First-principles data

tetragonal Al1 Co5 Ni1 W1 in P4/mmm by r2SCAN => volume 11 Å³ per atom
rhombohedral Ca3SiO5 by an estimate of Ce³⁺'s light (r2SCAN+U ΔSCF and a learned potential's force constants) => estimated Stokes shift of Ce³⁺ 0.50 eV, estimated width of each of Ce³⁺'s two emission bands at 300 K 284 meV
hexagonal Ga2S3 in P6_1 by DD-r2SCANH with spin-orbit coupling => calculated band gap 3.5 eV [measured: Ga2S3 (Cc): band gap 3.4 eV]
rhombohedral C26 Sc6 Ti21 in R-3m by r2SCAN => volume 11 Å³ per atom
orthorhombic O4 Rh2 Tl1(010) in Pmmn, slab: large by RPBE (remark: relaxed again to a volume 8% larger than its try's) => adsorption energy of O by RPBE 3.14 eV, adsorption energy of Cl by RPBE -0.21 eV, adsorption energy of O less that of Cl by RPBE 3.36 eV
monoclinic As3 Au2 in C2/m by r2SCAN => bulk modulus 72 GPa
tetragonal Co1 Mg1 S2 in I-42d by HSE06 => calculated band gap 3.2 eV
Sm2Te3 in Pnma by r2SCAN => bulk modulus 54 GPa
cubic Ge16 Ru31 Ti17 in I-43m by r2SCAN => calculated band gap 0.0 eV
orthorhombic F2 O3 Ti2 in Cmmm by r2SCAN+U+rVV10 => bulk modulus 178 GPa
trigonal Mg1 N2 W1 in P3_1 by r2SCAN => shear modulus 170 GPa, Young's modulus 412 GPa
triclinic Ca2 O10 Pb1 Si2 Ti1 in P-1 by r2SCAN => net magnetic moment 0.0 μB per atom
rhombohedral Al2 N4 W1 in R-3 by r2SCAN+rVV10 => bulk modulus 177 GPa
LiAgAu2Ti2O6 in C2/m by HSE06 => calculated band gap 1.7 eV
tetragonal Al6 Ti1 Zr1 in P4/mmm by r2SCAN => volume 17 Å³ per atom
tetragonal Mn1 Nb1 Sb1 in P4/nmm by r2SCAN => lead of parallel spins over the best other order -90 meV per magnetic atom
orthorhombic Co1 Cr1 Mg1 O4 in Imma by r2SCAN => bulk modulus 200 GPa
monoclinic Bi1 In1 Se2(10-1) in P2_1/m by r2SCAN+rVV10 => surface energy 0.3 J/m²
monoclinic I1 In1 Pb1 Te1 in C2/m by rev-vdW-DF2 => density 6.75 g/cm³, energy above competing phases 35 meV/atom
rhombohedral Ir4 K1 O24 Sr7 Ta4 in R3 by r2SCAN (remark: the magnetic order is undecided) => net magnetic moment 0.0 μB per atom
orthorhombic Ga3 Si4 Zr4 in Cmcm by r2SCAN => volume 17 Å³ per atom
Ta12C7 in P31m by r2SCAN => density 14.81 g/cm³, energy above competing phases 77 meV/atom, cohesive energy 8.46 eV/atom, states at Fermi level 0.42 per eV per atom
cubic Cu3 La1 O12 Ti4(301) in Im-3 by r2SCAN => surface energy 1.3 J/m²
tetragonal Br1 P1 S2 Zn4 in I-4 by r2SCAN => net magnetic moment 0.0 μB per atom